DFT results

With PBEsol, we obtain for TlCdCrBr6 (space group No. 149) a volume of 31.6 Å³/atom.
With vdW-DF-C09, we obtain for Ti10B5CSi4 (space group Pm) a computed bandgap of 0.00 eV.